Calculated properties

| crystal | space group | system | method | remark | result |
|---|---|---|---|---|---|
| tetragonal N4VZr4(110) surface | I4/m, No. 87 | slab thickness = 9.8 Å | rev-vdW-DF2 | - | WF 3.08 eV |
| Sn2Ge3Te5 | Cm | neutral Te interstitial, 40-atom cell, from the pure elements | PET-OMat-S (machine-learned potential) | - | formation energy E_f 1.95 eV |
| Fe3Co3Pt2Ni2 | P4mm | - | r2SCAN meta-GGA | - | density of states within about 0.2 eV of the Fermi energy 0.564 states/eV per atom; spin polarization ratio near the Fermi energy -53.98 %; Hill shear modulus 91.75 GPa; Hill-averaged Young's modulus 240.9 GPa; elastic stiffness c11 286.9 GPa; elastic stiffness c12 172.4 GPa |
| orthorhombic CoNi2Si5V(100) surface | Imm2, No. 44 | slab thickness = 3.8 Å | r2SCAN meta-GGA | - | ⟨dNN⟩ 2.234 Å; height difference between the highest and lowest nuclei in the film 2.450 Å; shortest nearest-neighbor distance 2.082 Å |
| K2LiAlH6 | Fm-3m | neutral K vacancy, 40-atom cell | r2SCAN meta-GGA | - | computed largest gap near EF 3.205 eV; computed highest occupied to lowest unoccupied eigenvalue gap 0.000 eV |
| tetragonal CuInSn(101) surface | P42/mmc, No. 131 | slab thickness = 7.3 Å | vdW-DF-cx | doubtful: it includes the strain energy of another functional's geometry | surface energy per unit area 0.83 J/m² |
| monoclinic As3Ga5N2 | C2, No. 5 | neutral vacancy on the gallium sublattice (V_Ga) (site 1 of 3), 30-atom cell, chemical potentials of the pure elements | HSE06 hybrid DFT | doubtful: it includes the strain energy of another functional's geometry | formation energy E_f 3.67 eV |
| monoclinic Al10Co4TaTi | C2/m, No. 12 | - | r2SCAN meta-GGA | - | volume per atom 13.8 Å3/atom |
| tetragonal Be2P2Ra(100) surface | I4/mmm, No. 139 | slab thickness = 7.5 Å | HSE06 hybrid DFT | - | computed band-gap energy 0.84 eV |
| full-Heusler AlCo2Mn | - | copper substituting for manganese (Cu_Mn), site fraction 1/8 | HSE06 hybrid DFT | doubtful: it includes the strain energy of another functional's geometry | substitution energy 0.21 eV |
| cubic CoHfMnNb(110) surface | F-43m, No. 216 | slab thickness = 8.7 Å | HSE06 hybrid DFT | - | net magnetic moment μ 0.71 Bohr magnetons per atom |
| orthorhombic Al2B2Mn3 | Cmmm, No. 65 | - | r2SCAN meta-GGA | doubtful | lowest zone-center optical phonon frequency (negative if imaginary) 152.7 cm⁻¹ |
| ZrIrPtZn | I-4m2 | (100) surface, 8.2 Å film | DFT (PBEsol) | - | WF 4.39 eV |
| monoclinic AsRuSb(010) surface | P21/c, No. 14 | slab thickness = 9.6 Å | r2SCAN meta-GGA | - | WF 4.89 eV |
| tetragonal Al4CoRh5(110) surface | P4/mmm, No. 123 | slab thickness = 8.3 Å | HSE06 hybrid DFT | doubtful: it includes the strain energy of another functional's geometry | surface energy per unit area 2.07 J/m² |
| hexagonal Mo2P3 | P-6m2, No. 187 | neutral native phosphorus interstitial (P_i), calculated in a cell of 35 atoms | DFT (PBEsol) | - | density of states within about 0.4 eV of the Fermi energy 0.355 states/eV per atom |
| monoclinic Ge4SnTe5(010) surface | Cm, No. 8 | slab thickness = 4.2 Å | rVV10 | doubtful: it includes the strain energy of another functional's geometry | surface energy per unit area 0.31 J/m² |
| tetragonal AgF6PdRb2 | I4/mmm, No. 139 | - | r2SCAN meta-GGA | - | density of states within about 0.4 eV of the Fermi energy 0.288 states/eV per atom |
| CaAuAgIn | F-43m | - | SG4 | - | lowest zone-center optical phonon frequency (negative if imaginary) 63.89 cm⁻¹ |
| orthorhombic GaIrY(001) surface | Pnma, No. 62 | slab thickness = 11.5 Å | r2SCAN meta-GGA | - | surface energy per unit area 1.58 J/m² |
| SrNiSn2Ge | I4mm | neutral Sr vacancy, 25-atom cell, from the pure elements | r2SCAN meta-GGA | - | formation energy E_f 3.02 eV |
| monoclinic cesium tetrafluoroarsenate(III) (CsAsF4) | C2, No. 5 | - | DFT (PBEsol) | - | Hill shear modulus 3.38 GPa; Hill-averaged Young's modulus 9.36 GPa; Poisson's ratio from the Hill-averaged bulk and shear moduli 0.385; polycrystalline longitudinal sound velocity 2.214 km s⁻¹; polycrystalline transverse sound velocity 0.958 km s⁻¹ |
| orthorhombic BNiTa(001) surface | Cmcm, No. 63 | slab thickness = 9.1 Å | r2SCAN+rVV10 | doubtful | density of states within about 0.2 eV of the Fermi energy 0.597 states/eV per atom |
| Sr2AuBiO6 | C2/m | neutral Au vacancy, 50-atom cell | HSE06 hybrid DFT | - | computed largest gap near EF 0.905 eV; computed highest occupied to lowest unoccupied eigenvalue gap 0.612 eV; net magnetic moment of the simulation cell (spin only) 3 Bohr magnetons; largest local spin magnetic moment μ_spin 0.683 Bohr magnetons |